Calculated properties

formula; symmetry; case; theory; result
Y6GaSn2; P-62m; (10-10) facet, film thickness 7.1 Å; DFT (r2SCAN); "average nearest-neighbor distance 3.021 Å; distance between the top and bottom atomic planes of the slab 5.396 Å; minimum distance between any two atoms 2.973 Å"
tetragonal Heusler FeRh2Sn; -; (100) facet, film thickness 6.1 Å; DFT (r2SCAN); "average nearest-neighbor distance 2.632 Å; distance between the top and bottom atomic planes of the slab 4.589 Å; minimum distance between any two atoms 2.574 Å"
YS2; P21/c; (001) facet, film thickness 3.9 Å; DFT (PBEsol); "average nearest-neighbor distance 2.444 Å; distance between the top and bottom atomic planes of the slab 2.993 Å; minimum distance between any two atoms 2.135 Å"
Hf2IrSi2; -; (100) film, around 8 Å in thickness, indices relative to the ordered structure's axes, outermost Ir exchanged for Ru; DFT (PBEsol); "average nearest-neighbor distance 2.514 Å; thickness d from the bottommost to the topmost atom 6.017 Å; distance from a substituted site to the nearest host atom in the film 2.329 Å"
Sn3Te; P4/mmm; (110) facet, film thickness 12.3 Å; DFT (r2SCAN); "average nearest-neighbor distance 2.947 Å; distance between the top and bottom atomic planes of the slab 9.614 Å; minimum distance between any two atoms 2.912 Å"
WMoS2Te2; Pm; sheet, 2L; r2SCAN+D3(BJ); "average nearest-neighbor distance 2.513 Å; thickness d from the bottommost to the topmost atom 10.06 Å; mean interlayer distance 6.696 Å"
CaAg2Zn2; I4/mmm; (100) facet, film thickness 6.3 Å; DFT (r2SCAN); "average nearest-neighbor distance 2.669 Å; distance between the top and bottom atomic planes of the slab 4.361 Å; minimum distance between any two atoms 2.400 Å"
NiCu2Si; I-4m2; (100) facet, film thickness 3.6 Å; DFT (r2SCAN); "average nearest-neighbor distance 2.339 Å; distance between the top and bottom atomic planes of the slab 2.332 Å; minimum distance between any two atoms 2.264 Å"